Calculated properties

When tetradymite-type Bi<sub>2</sub>SeTe<sub>2</sub> is calculated with r2SCAN+rVV10, the elastic modulus C<sub>33</sub> is 33.20 GPa, the elastic modulus C<sub>44</sub> is 17.74 GPa and the polycrystalline Poisson's ratio ν (Hill average) is 0.244.

When LaYScAlO<sub>6</sub> (R3) is calculated with PBEsol, the elastic modulus C<sub>33</sub> is 251.6 GPa, the elastic modulus C<sub>44</sub> is 77.93 GPa, the polycrystalline Poisson's ratio ν (Hill average) is 0.275, the polycrystalline longitudinal elastic wave velocity v<sub>l</sub> is 7.116 km/s, the transverse wave speed c<sub>T</sub> in a polycrystalline solid is 3.963 km/s and the Debye temperature Θ<sub>D</sub> from the average sound velocity is 579.8 K.